Calculated properties

La4RhO7 in C2/m | PBEsol+U | largest ω$_{LO}$ among the polar modes: 654 1/cm
Mg$_{8}$B$_{5}$N$_{10}$I in Imma | r2SCAN | specific heat at constant volume at 298 K: 0.770 J g⁻¹ K⁻¹